Simulation summary

According to DFT-r2SCAN, AuPd3 (No. 194) has an average volume per atom of 15.6 Å3/atom.
At the DFT-r2SCAN level, ordered CuBSe0.5S1.5 (No. 5) shows an average volume per atom of 14.7 Å3/atom.